Calculated properties

Li10Zn4O9 (P42/nmc, tetragonal) by SG4 → conduction-band effective mass 0.49 m_0